First-principles data

compound	symmetry	system	theory	remark	result
(001)-oriented AgNiO₂ surface	#15	slab thickness = 7.4 Å	r²SCAN	-	VBM depth below vacuum 5.23 eV
FIPb	#129	two-dimensional structure, 2 layers thick	HSE06	-	calculated smallest valence-to-conduction band gap at the same k-point 2.947 eV
S₆Se₄Sn₃Ti₂	#12	-	rVV10	-	mean interlayer spacing ⟨d⟩ 5.991 Å
B₂Zr	#164	Sc atom occupying a Zr lattice site (ScZr), substitution level 1/18	r²SCAN	-	ΔE_sub 0.10 eV
ordered W₀.₆₂₅Mo₀.₃₇₅	#25	neutral O interstitial (Oᵢ), tungsten-rich, 32 atoms/cell	PBEsol	doubtful: the cell isn't fully relaxed	formation energy E_f 0.01 eV
HfCu2Al	P63/mmc	(10-10) surface, 3.6 Å film	HSE03	-	electron work function 3.60 eV
(11-20)-oriented ordered ScTe₀.₅S₀.₅ surface	#194	slab thickness = 5.7 Å	r²SCAN+SOC	-	DOS near E_F (about ±0.4 eV) 0.503 states/eV per atom
Ag8Cu	P-1	(010) surface, 9.7 Å film	optB88-vdW	-	calculated band gap E_g 0.00 eV
Cs₂O₇U₂	#12	Ba atom occupying a Cs lattice site (BaCs), 16.7% Ba-doped	PBEsol	doubtful: the moment doesn't fit the electron count, so bands are partly filled on this k-mesh	M_tot per cell 0.668 μ_B; highest spin moment of any atom 0.132 μ_B
Bi₂MnS₄	#2	Sb atom occupying a Mn lattice site (SbMn) (site 2 of 2), substitution level 1/4	LDA	not the ground state; doubtful: the moment doesn't fit the electron count, so bands are partly filled on this k-mesh	M_tot per cell 14.83 μ_B; highest spin moment of any atom 4.639 μ_B
(100)-oriented CdKNaS₄Sn surface	#82	slab thickness = 13.9 Å	r²SCAN	-	surface formation energy 0.33 J/m2
Rb2RhF6 (rubidium rhodium fluoride)	P-3m1	Rb-site K, on 1 of 6 sublattice sites	vdW-DF-C09	-	calculated widest DOS gap near the Fermi level E_F 2.179 eV; calculated HOMO-LUMO gap 0.000 eV
(100)-oriented B₂CoIrSr surface	#119	slab thickness = 3.7 Å	PBEsol	doubtful	DOS near E_F (about ±0.2 eV) 0.563 states/eV per atom
ordered Hf₀.₇₅Zr₀.₂₅O₂	#111	-	HSE06	-	calculated widest DOS gap near the Fermi level E_F 6.150 eV; calculated HOMO-LUMO gap 6.150 eV
BaAgCuSb2	P4/nmm	(100) surface, 7.1 Å film	TM	-	DOS near E_F (about ±0.2 eV) 0.467 states/eV per atom
LaGa3	C2/m	Zn substituting for Ga (site 3 of 3), 1 in 24	r²SCAN	-	a-axis length 11.52 Å; length of lattice vector b 4.261 Å; cell parameter along the c axis 7.298 Å; average distance from the dopant site to its 5 nearest neighbors 2.598 Å; relative variation of the volume per atom -0.235 %